Calculated properties

formula  symmetry  theory  result
Rh2Pd  P-3m1  r2SCAN meta-GGA  reflectance dip wavelength 420 nm; reflectivity at the bottom of the spectral dip 74 %
La$_{3}$Ni$_{7}$Pd$_{2}$  R$\bar{3}$m  r2SCAN meta-GGA  mean net atomic charge of La from Bader analysis 1.29 e; mean net atomic charge of Ni from Bader analysis -0.40 e; mean net atomic charge of Pd from Bader analysis -0.55 e
SrPdPtGa2  P4/nmm  r2SCAN meta-GGA  electron occupation of the 4p subshell per gallium atom 2.2; Ga 4p-band center vs. E$_{F}$ (occupied states) -3.04 eV
CdO$_{6}$PbSe$_{2}$  R$\bar{3}$  r2SCAN meta-GGA  formation energy per atom -1.06 eV/atom
Au$_{2}$CaMgZn$_{2}$  P$\bar{3}$m1  r2SCAN meta-GGA  Drude plasma frequency 6.41 eV; RMS Fermi velocity 9.32 ×10⁵ m/s; ρλ 11.7 ×10⁻¹⁶ Ω m²; ω$_{p}$,min 5.37 eV; highest plasma frequency ω$_{p}$ in any direction 6.87 eV; product of resistivity and electron mean free path along the most favourable axis 10.5 ×10⁻¹⁶ Ω m²
Ca$_{5}$Pb$_{3}$  P6$_{3}$/mcm  r2SCAN meta-GGA  reflectance dip wavelength 580 nm; reflectivity at the bottom of the spectral dip 42 %
La$_{4}$Mg$_{3}$Rh$_{2}$  P2/m  r2SCAN meta-GGA  shear modulus 20.0 GPa; modulus of elasticity 51.6 GPa; transverse contraction ratio 0.29; theoretical density 5.51 g/cc; bulk modulus 40.7 GPa; universal anisotropy index A^U 0.46
Ga$_{6}$La$_{4}$Rh$_{7}$  Im$\bar{3}$m  r2SCAN meta-GGA  imaginary part of the interband dielectric function at 0.5 eV 44; imaginary part of the interband dielectric function at 0.75 eV 56; imaginary part of the interband dielectric function at 1 eV 38; imaginary part of the interband dielectric function at 1.25 eV 24; imaginary part of the interband dielectric function at 1.5 eV 24; imaginary part of the interband dielectric function at 2 eV 15
InSrZn  Pnma  r2SCAN meta-GGA  Bader volume averaged over Sr sites 20.8 Å^3; Bader volume averaged over Zn sites 25.3 Å^3; Bader volume averaged over In sites 33.4 Å^3
Ge$_{2}$Sb$_{2}$Se$_{5}$  P$\bar{3}$m1  r2SCAN+rVV10  K/μ 1.51; longitudinal wave speed c$_{L}$ 3.67 km s⁻¹; transverse speed of sound 2.18 km s⁻¹; average acoustic velocity 2.41 km s⁻¹; Θ$_{D}$ 246 K; κ$_{ph}$,min 0.52 W m⁻¹ K⁻¹
CsMg$_{2}$O$_{10}$P$_{3}$  Pbcn  r2SCAN meta-GGA  electron DOS effective mass 0.50 m_0; N$_{c}$ at 300 K 9e+18 cm⁻³; energy difference between the first and second conduction bands 0.85 eV; m$_{h}$* 7.3 m_0; hole DOS mass m$_{dh}$ 6.1 m_0; effective density of states at the valence band edge at 300 K 3.8e+20 cm⁻³
La3Ir2Ga9  Immm  r2SCAN meta-GGA  bare Drude plasma energy 2.64 eV; smallest principal value of unscreened ħω_p 2.10 eV; lowest-energy plasmon 14.13 eV; α$_{s}$ (opaque sample) 42 %; visible transmittance T$_{vis}$ at a film thickness of 10 nm 20 %; hyperbolic window width 0.00 eV
Ca$_{2}$Co  Pnma  r2SCAN+rVV10  net spin moment 0.00 μB per atom
AuNa$_{5}$O$_{2}$Se  P4/mmm  r2SCAN meta-GGA  Bader volume averaged over Na sites 9.8 Å^3; Bader volume averaged over Au sites 42.2 Å^3; Bader volume averaged over O sites 17.4 Å^3; Bader volume averaged over Se sites 48.4 Å^3
Li$_{2}$O$_{4}$Ru  P4$_{1}$22  r2SCAN meta-GGA  Drude plasma frequency 0.63 eV; RMS Fermi velocity 0.96 ×10⁵ m/s; ρλ 134 ×10⁻¹⁶ Ω m²; ω$_{p}$,min 0.50 eV; highest plasma frequency ω$_{p}$ in any direction 0.82 eV; product of resistivity and electron mean free path along the most favourable axis 85.7 ×10⁻¹⁶ Ω m²
Au$_{2}$Cu  I4/mmm  r2SCAN meta-GGA  bulk modulus K 154 GPa
Cs4U2V2O13  Pmmn  r2SCAN meta-GGA  electron occupation of the 5p subshell per cesium atom 5.9; band center ε_5p − E$_{VBM}$ of occupied Cs states -6.68 eV; electron occupation of the 6d subshell per uranium atom 1.7; band center ε_6d − E$_{VBM}$ of occupied U states -3.19 eV; electron occupation of the 5f subshell per uranium atom 2.5; band center ε_5f − E$_{VBM}$ of occupied U states -1.74 eV
Mg3PtAu  Fmmm  r2SCAN meta-GGA  L* (CIELAB colour) 87; colour parameter a* 0.00; b* 2; CIELAB chroma C* 2
FeRu$_{4}$Ta$_{3}$  Pmmm  r2SCAN meta-GGA  atomic volume 15.1 Å^3/atom
HfPt$_{8}$  I4/mmm  r2SCAN meta-GGA  Bader volume averaged over Hf sites 10.9 Å^3; Bader volume averaged over Pt sites 16.2 Å^3
CaS$_{4}$Y$_{3}$  Pmmm  r2SCAN meta-GGA  Bader volume averaged over Ca sites 12.8 Å^3; Bader volume averaged over Y sites 15.4 Å^3; Bader volume averaged over S sites 28.1 Å^3
InLaZn  P6$_{3}$/mmc  r2SCAN meta-GGA  C$_{11}$ 86.9 GPa; C$_{12}$ 60.7 GPa; C$_{13}$ 25.7 GPa; C$_{33}$ 122 GPa; C$_{44}$ 28.1 GPa
Al$_{2}$NbTi$_{3}$  P$\bar{3}$m1  r2SCAN meta-GGA  abs(C$_{Q}$) for Al 2.51 MHz; highest Al NQR frequency 0.752 MHz
Rb3Cm(PO4)2  P-3m1  HSE06 hybrid DFT  calculated bandgap 6.00 eV